DFT results

- amorphous InGaZnO4 of low density (5.24 g/cm³), Ga atom (bonded to 4 O at 1.86 to 1.92 Å), defect-free, quenched sample 2: r2SCAN with semicore states (remark: such values missed their lab check; a learned potential made the glass) quadrupole coupling C_Q of ⁷¹Ga 28.1 MHz